Simulation summary

Compound & Case & Method & Remark & ¹³⁹La isotropic hyperfine coupling constant [MHz] & Lanthanum-139 axial hyperfine parameter b (with A∥ = a + 2b) [MHz] \\
\hline
hexagonal lanthanum oxide & vacancy–yttrium complex (V$_{O}$–Y$_{La}$), charge +1, spin 1/2, on the O site with 6 La at a mean 2.73 Å, about Cs symmetry, nucleus: La with 6 O at 2.31 to 2.76 Å, 3.89 Å from the atom with the most spin, mean of 2 alike & HSE06 & the isotropic part lacks core polarization & 121 & 19.7 \\